crystal	space group	system	theory	remark	result
MnAu₃	Pm3̄m, cubic	-	r2SCAN	-	volume 17.1 Å³/atom
Cs7Rb2AuO	Cmcm	-	r2SCAN	the magnetic order is undecided	net magnetic moment 0.00 μB/atom
BeWO(PO₄)₂	P2/c, monoclinic	temperature: 300	Boltzmann equation in r²SCAN	-	mean lattice thermal conductivity at 300 K by the Boltzmann equation in r2SCAN 11.29 W/(m K); lattice thermal conductivity in r2SCAN at 300 K in the worst direction 9.46 W/(m K); ratio of the lattice thermal conductivity in r2SCAN at 300 K in the best direction to that in the worst 1.4; mean width of the phonons, as a share of their frequency, in r2SCAN at 300 K 0.8 %; share of the lattice thermal conductivity that is tunnelling between modes at 300 K by the Boltzmann equation in r2SCAN 2.42 %
Zr₃O₃N₂	Cmcm, orthorhombic	-	HSE06	-	formation energy -2.79 eV/atom
ZnNiPt2O6	Cmmm	-	r²SCAN+U	-	share of the heat-carrying phonons' scattering that is by four-phonon collisions at 300 K by the Boltzmann equation in r2SCAN+U 13.4 %; rise in the lattice thermal conductivity in r2SCAN+U at 300 K with one isotope of each element 1.9 %
FeIr₂	Immm, orthorhombic	-	Meep, on r²SCAN	-	contrast of the mask's dense lines 93.0 %; mask's difference in best focus between two pitches 12.9 nm
ZnInN₂	I4̄2d, tetragonal	(105) facet	r²SCAN+rVV10	-	work function 3.71 eV
TcGe	Pnma	-	r2SCAN	-	density 9.35 g/cm³; energy above competing phases 82 meV/atom; cohesive energy 5.16 eV/atom; states at Fermi level 0.53 per eV per atom